## OH-terminated amorphous SiO2 (4.1 OH nm⁻²), reaction O-H* + HfCp(NMe2)3 → O-Hf(C5H5)(NMe2)2* + HNMe2 (HfCp(NMe2)3 = (cyclopentadienyl)tris(dimethylamido)hafnium) at a full inhibitor layer of bis(dimethylamino)dimethylsilane (bound by SiMe2(NMe2)2 + H* → SiC4H12N* + C2H7N; 2.1 per nm²), less one molecule per cell,, 1.45 nm² cell, gas at 10 Pa
transition-state theory on HSE06-D3(BJ)//r2SCAN+rVV10 results
remark: not checked against measurements; one patch of a glass that a learned potential made; the reference layer relaxed to a lower form; the slab has a lower form; with estimated vibrations
log10 of the net rate per site in s⁻¹, ignoring competing reactions (150 °C): 4.1
log10 of the net rate per site in s⁻¹, ignoring competing reactions (250 °C): 3.9
log10 of the net rate per site in s⁻¹, ignoring competing reactions (350 °C): 3.2

## product complex (PC) of H2O(g) + Si(OCH3)(OSiH3)3(g) → CH3OH(g) + Si(OH)(OSiH3)3(g), singlet; second reactant: a molecular model of a methoxy group; surface modeled: silica
ωB97X-D3(BJ) results
Si-O distance (bond that the reaction forms): 1.65 Å
Si-O Mayer bond order (bond that the reaction forms): 1.24

## cubic diamond (C), substitutional yttrium (Y_C), neutral, 1 unpaired electron
GGA-PBEsol results
remark: from a small supercell, whose images affect the defect strongly; rough, as an atom is too loosely held to be harmonic; rough, as its distortion may be an artifact of one k-point
on-site force constant of Y (softest direction): 19.1 eV/Å²
on-site force constant of Y (intermediate direction): 36.9 eV/Å²
on-site force constant of Y (stiffest direction): 49.7 eV/Å²

## monoclinic HfO2 (P2_1/c, monoclinic), bromine-for-oxygen substitution (Br_O), in its lowest form at each charge
HSE results
remark: the supercell may bias an open shell's anisotropy; not checked against measurements
change in formation energy at a hydrostatic volume change of -1.5% (charge 0): 162 meV
change in formation energy at a hydrostatic volume change of +1.5% (charge 0): -190 meV
change in formation energy at -2% biaxial strain in the (001) plane (charge 0): 651 meV
change in formation energy at +2% biaxial strain in the (001) plane (charge 0): -606 meV
change in formation energy at -1% strain under uniaxial stress along [100] (charge 0): 48 meV
change in formation energy at +1% strain under uniaxial stress along [100] (charge 0): -57 meV

## SiO2/GaN system (polar GaN orientations), Ga atom (bonded to 3 N at 1.93 to 1.94 Å; 2.0 Å from the defect's centre; 5.9 Å into the GaN from the interface at the Ga face (0001) of GaN) at an N vacancy (charge +1; 5.9 Å into the GaN from the interface at the N face (000-1) of GaN) in a stack
PBEsol ΔSCF on HSE06 geometries results
remark: atoms' shifts narrowly missed their lab check; one small model of the interface
core-level Ga 2p binding-energy shift (relative to the mean line inside the GaN without the defect): 0.56 eV
initial-state part of the Ga 2p shift (relative to the mean line inside the GaN without the defect): 0.96 eV
final-state (screening) part of the Ga 2p shift (relative to the mean line inside the GaN without the defect): -0.40 eV

## clean TiSi2(001) with the C54 structure, tricarbonyl(trimethylenemethane)ruthenium adsorbed on a full inhibitor layer of butanethiol (bound by BuSH → C4H9S* + H*; 5.1 per nm²), less one molecule per cell,, 1.57 nm² cell
r2SCAN+rVV10 results
remark: not checked against measurements; includes a rearrangement of the surface; the slab has a lower form
molecular adsorption energy (negative if bound): -0.48 eV

## H-transfer step from adsorbed CH3C(C)CH2 to the Ir(111) surface, CH3C(C)CH2* → CH3C(C)CH* + H*
r2SCAN+rVV10//rev-vdW-DF2 results
remark: not checked against measurements
reaction energy (each species adsorbed separately): -0.04 eV

## crystalline Si3Ge (P-4m2) with 7.5×10²⁰ cm⁻³ of Sb impurities at 2.08% Si-site occupancy, ordered alloy, periodic array of neutral dopants, site beside 2 Si and 2 Ge, at the undoped r2SCAN lattice, site symmetry mm2, no spin-orbit coupling
r²SCAN results
remark: not checked against measurements; another form is close in energy, and other methods may prefer it
shift of the valence band edge on doping (aligned at the host's cores): -0.043 eV
spectral weight kept by the valence band edge: 99 %
share of the valence band edge on Sb: 2.8 %
shift of the conduction band edge on doping (aligned at the host's cores): -0.052 eV
spectral weight kept by the conduction band edge: 99 %
share of the conduction band edge on Sb: 3.4 %

## reduced-density amorphous InGaZnO4 (ρ = 5.53 g cm⁻³), O atom (neighbours Ga at 1.84 Å (which has 5 O), In at 2.10 Å (5 O), In at 2.15 Å (6 O)), defect-free, quenched sample 2, 1 eV broadening, energy scale calibrated to ZnO's measured peak
r2SCAN with half a core hole results
remark: such values missed their lab check; a learned potential made the glass
onset of the O K-edge absorption (where the cross-section reaches 0.25 Mb): 531.50 eV
centroid of the O K-edge absorption (over 528 to 548 eV): 538.81 eV
peak energy of the O K-edge absorption (1st of 6 peaks): 532.9 eV
peak energy of the O K-edge absorption (2nd of 6 peaks): 534.8 eV
peak energy of the O K-edge absorption (3rd of 6 peaks): 537.4 eV
peak energy of the O K-edge absorption (4th of 6 peaks): 538.8 eV

## adsorbed H2 on Mo(321) with preadsorbed SiCl at 5.4 per nm², 1.11 nm² cell
r2SCAN+rVV10//rev-vdW-DF2 results
remark: the same calculation in rev-vdW-DF2 missed its lab check on clean surfaces; an adsorbed state may be short-lived; it may split as it lands; the layer is metastable
adsorption energy (negative if bound): -0.49 eV
change in adsorption energy from the clean surface (positive if weaker): 0.08 eV

## aqueous conversion of [Co(C6H5O7)(OH)(H2O)2]²⁻ (distorted octahedral, quartet, ligand bound by 1 alcohol OH and 2 carboxyl O, protonated at coordinated alcohol O) to [Co(C6H5O7)(OH)]²⁻ (tetrahedral, quartet, ligand bound by 1 alcohol OH and 2 carboxyl O, protonated at coordinated alcohol O), balanced by liquid water; ligand, in any protonation state: citrate
ωB97M-V/SMD//B3LYP-D4 with no outer waters results
remark: not checked against measurements
standard Gibbs energy change at 25 °C: 10.9 kJ/mol

## gas-phase reaction Al(iPr-amd)(CH3)2 → Al(CH3CH(CH3)NC(CH2)NCH(CH3)CH3)(CH3) + CH4, iPr-amd: N,N'-diisopropylacetamidinate
transition-state theory on ωB97M(2)//PBE0-D3(BJ) with Lindemann falloff results
remark: the same calculation in ωB97M-V missed its lab check on main-group rates
log10 of the rate constant in s⁻¹ (300 °C, in 100 Pa of N2): -12.2